Calculated properties

At the r²SCAN level, YAuAgGa in No. 44 shows an average volume per atom of 20 Å³/atom.
At the MS1 level, Ta3Cr in No. 123 shows an average volume per atom of 16 Å³/atom.
According to mBJ, Ba2PbSnO6 in No. 12 has a calculated direct band gap of 0.983 eV.
According to PBEsol+D3(BJ), germanium monophosphide in No. 12 has a DOS within ~0.4 eV of E_F of 0.113 states/eV per atom.
According to GGA-PBEsol, Cs2RuClBr5 in No. 107 has an average volume per atom of 32 Å³/atom.
According to GGA-PBEsol, CrAuSe4 in No. 10 has a DOS within ~0.4 eV of E_F of 0.248 states/eV per atom, a VRH shear modulus G of 29.37 GPa, a Hill Young's modulus E_H of 71.77 GPa, a highest spin moment of any atom of 2.684 Bohr magnetons, a ν (Hill average) of 0.222 and a polycrystalline longitudinal elastic wave velocity v_l of 3.342 km s⁻¹.
According to r²SCAN, Mg2ZnS3 in No. 9 (on the lattice of Mg2ZnSe3) has a calculated band-gap energy of 2.9 eV.
According to mBJ, Al2TaNbO8 in No. 44 has a harmonic average of the effective mass of holes over crystal directions of 1.984 mₑ.
According to PET-OMat-S+D3(BJ) (machine-learned potential), Cd3S2Te in No. 156 has an average volume per atom of 28 Å³/atom.
At the r²SCAN level, LiAuH2 in No. 166 (-3% uniaxial strain along [11-20], other dimensions held) shows a lowest zone-center optical phonon frequency (negative if imaginary) of 226.0 cm-1.
At the r²SCAN level, WRu2Co in No. 123 shows an ab-plane electron-phonon resistivity at 300 K of 11.99 μΩ-cm, a ρ_ph(300 K) along c of 15.08 μΩ-cm, an EPC constant λ of 0.398 and an electron mean free path at 300 K of 7.340 nm.
According to r²SCAN, Cu2Ga2TeSe3 in No. 5 has a mean separation ⟨d⟩ between selenium and its 4 closest neighbors of 2.435 Å and a mean separation ⟨d⟩ between tellurium and its 4 closest neighbors of 2.576 Å.